Calculated properties

r2SCAN gives WC-type ZrTe an E_f of -1.0 eV per atom.

MACE-MPA-0 (machine-learned potential) gives Ta5Mn4Ni (space group P4/mmm, no. 123) an E_f of -0.2 eV per atom.

HSE06 gives Cu2CdGeTe4 (space group I-42m) (remark: doubtful: it includes the strain energy of another functional's geometry) an E_f of -0.3 eV per atom.

r²SCAN+rVV10 gives TiMoS2Te2 (space group P-6m2) an E_f of -0.8 eV per atom.

GAM predicts that Fe5PtPdNi (space group Imma, no. 74) (remark: doubtful: it includes the strain energy of another functional's geometry) has an E_f of 0.0 eV per atom.

PET-OMat-S (machine-learned potential) predicts that Mn6PtPd (space group Fm-3m, no. 225) has an E_f of -0.1 eV per atom.

SevenNet-l3i5 (machine-learned potential) gives Pb5STe4 (space group R-3m, no. 166) an E_f of -0.4 eV per atom.

r2SCAN predicts that CaPdPO6 (space group P312, no. 149) has an E_f of -1.8 eV per atom.

MACE-MPA-0 (machine-learned potential) gives CoAuCuBi3 (space group P-3m1) an E_f of 0.1 eV per atom.

PBEsol gives Ni4InSn2Sb (space group I4/mmm, no. 139) an E_f of 0.1 eV per atom.

r2SCAN gives Zr4FeCu3 (space group Pmmm, no. 47) (remark: doubtful: it includes the strain energy of another functional's geometry) an E_f of -0.1 eV per atom.

LAK predicts that ZrCu2Sn (space group P63/mmc, no. 194) has an E_f of -0.2 eV per atom.